DFT results

r²SCAN+rVV10 predicts that Nb2Te3 (C2/m) (no spin) has a calculated VBM–CBM gap of 0.00 eV.
DFT (r2SCAN) predicts that SrScCoRuAg (Pmc2_1, no. 26) has a calculated VBM–CBM gap of 0.00 eV.
r²SCAN+U predicts that Fe2O(AsO4) (Pnma, no. 62) has a calculated VBM–CBM gap of 1.48 eV.
DFT (r2SCAN) gives ScNi4P2 (R-3m, no. 166) a calculated VBM–CBM gap of 0.00 eV.